Simulation summary

compound & system & functional & remark & result \\
\hline
Co(CO)$_3$(NO)(ads) → Co(CO)$_3$(ads) + NO(ads) on mixed-terminated (Co/Si) CoSi$_2$(110) & - & harmonic transition-state theory on optB88-vdW//rev-vdW-DF2 & the same calculation in rev-vdW-DF2 missed its lab check on barriers; a bond is so stretched that an adsorbate may be little more than its pieces; a ligand is bound by another atom than usual; the saddle has no imaginary mode on a rigid slab; it probably has a faster way to split & decadic logarithm of the forward rate coefficient in s⁻¹ at 200 °C 12.7; decadic logarithm of the forward rate coefficient in s⁻¹ at 300 °C 12.6; decadic logarithm of the forward rate coefficient in s⁻¹ at 400 °C 12.6 \\
K on W's site in amorphous W2C & mean over sites & r2SCAN meta-GGA & a learned potential made the glass & Bader charge of K 0.56 e; V$_{Bader}$(K) 13.1 Å3; μ(K) 0 Bohr magnetons; nearest-neighbour distance from K 2.53 Å \\
WF6 adsorbed on GaN(0001), with H on three in four of the top Ga atoms & coverage 0.95 per nm², intact & rev-vdW-DF2//r2SCAN+rVV10 & not checked against measurements; the slab has an unscreened polarization field; a bond of the surface opens & adsorption energy (negative if bound) -0.55 eV \\
hydroxylated monoclinic HfO2(001), with 7.6 bridging OH per nm² & band of the Mo-O stretch of O bonded to Hf and Mo (one mode per cell) at the reacting site after the step O-H* + O-MoO2Cl* → (O)2MoO2* + HCl (earlier: MoO2Cl2 binds at O-H and loses Cl as HCl), 1.1 nm² cell & r2SCAN+rVV10 & such values missed their lab check in r2SCAN+rVV10; the product may have lower forms & wave number (harmonic) 832 cm⁻¹; harmonic wavenumber with deuterium substituted for hydrogen 831 cm⁻¹ \\
bare amorphous Al2O3 & Cl atom (in Cl3Zr; bonded to Zr; one of 2 alike) of reacted ZrCl4 (split into Cl3Zr (on Al and O) and Cl (on Al)), coverage 0.90 per nm² & PBEsol ΔSCF on r2SCAN+rVV10 geometries & not checked against measurements; one small patch, and a learned potential made the glass; other products may be lower & Cl 2p3/2 binding energy minus that of Cl bonded to Zr in gaseous ZrCl$_4$ -1.09 eV \\
γ-InSe (R3m) with Cd on 2% of the In sites (3.4×10²⁰ cm⁻³) & bulk layered crystal, periodic array of neutral dopants, site beside 3 Se and 1 In (in its layer's upper half, along z), at the undoped r2SCAN+rVV10 lattice, site symmetry 3m, no spin-orbit coupling & r2SCAN on r2SCAN+rVV10 geometries & the same calculation in HSE06 missed its lab check; another form is close in energy, and other methods may prefer it & optical (conductivity) effective mass of holes in the c direction (undoped host, RBA, same carrier density) 0.212 m₀; rigid-band basal-plane (⊥ c) hole optical mass of the dopant-free host at the same carrier concentration 1.41 m₀ \\
(101) face of alpha-cristobalite SiO$_2$ carrying 4.9 hydroxyls per square nanometre as single silanols & O atom (in C2H6GaO3; bonded to C and O) of the adsorbed product of the step O-GaMe2* + O3 → O-GaMe(OOOMe)* (earlier: GaMe3 binds at O-H and loses Me as CH4), coverage 0.61 × 10¹⁴ cm⁻² & PBEsol ΔSCF on r2SCAN+rVV10 geometries & its lab check passed, but had no case like this; the product may have lower forms & BE(O 1s) relative to E$_{vac}$ of the surface prior to adsorption (single-line experimental calibration) 539.03 eV; O 1s relative binding energy (substrate line set to zero) 1.09 eV \\
the aqueous cleavage of the Ge-O bond of Ge(SiH3)3-OH (a cluster model of SiGe) by F⁻ & 3 further explicit waters, etchant at 1 mol/L, associative path & LC-ωPBE-D3(BJ)/SMD//B3LYP-D4 & this method missed its lab check; rough, as its top isn't a saddle & ΔG‡(25 °C, largest rise from reactants or any earlier minimum) 88.1 kJ mol⁻¹; log10 of the per-bond transition state theory rate in s⁻¹ at 25 °C in 1 M etchant -2.6 \\
BH$_2$ on iridium(111) with a Me-amd precoverage of 2.5 per nm² & 1.61 nm² cell, Me-amd: N,N'-dimethylacetamidinate & RPBE//rev-vdW-DF2 & the same calculation in rev-vdW-DF2 missed its lab check on clean surfaces; the clean surface's cell may differ in width & shift in adsorption energy vs. the clean surface (positive if weaker) 0.36 eV \\
the gas-phase dissociative ionization e⁻ + S(NEtMe)2 → S(NEtMe)⁺ + NEtMe + 2 e⁻ & - & PBE0-D3(BJ)//ωB97X-D3(BJ) & not checked against measurements & reaction threshold energy from thermochemistry at 0 K 9.58 eV \\
clean Ru(0001) & band of the symmetric N-C stretch of CH3 bonded to N (4 modes per cell) at the reacting site after the step Hf(NMe2)4 → Hf(NMe2)3* + NMe2*, slab model with a cell area of 1.0 nm² & rev-vdW-DF2 & such values missed their lab check in r2SCAN+rVV10; the product may have lower forms & intensity-weighted centroid of the harmonic frequencies 934 cm⁻¹ \\
2H-MoSe$_2$ & point defect K$_{\mathrm{Mo}}$ & r2SCAN+rVV10 with HSE06 band edges & - & ZPL energy for hole capture by the -2 charge state 0.87 eV; d$_{FC}$ (hole capture, initial charge state -2) 0.04 eV; FWHM at 300 K of the luminescence from hole capture by a centre of charge -2 0.11 eV \\